Compound; Space group; Case; Method; Computed ε(lowest unoccupied) − ε(highest occupied) [eV]
In4P2AsSb; P-4m2; Si substituting for Sb, 1 in 4; HSEsol; 0.000